Computed values

## La$_{2}$ScAlO$_{6}$ (P4/mmm), at 3 GPa
GGA-PBEsol results
lattice constant a: 3.908 Å
lattice constant c: 7.686 Å
density: 6.306 g/cm³
mean distance to the nearest neighbour: 2.058 Å
shortest distance from Al to its first shell of neighbours: 1.805 Å
longest distance from Al to its first shell of neighbours: 1.954 Å

## C40 vanadium disilicide
GGA-PBE results
formation energy: -0.49 eV/atom
lab value: formation enthalpy -122 kJ/mol (298 K, Knudsen effusion mass spectrometry)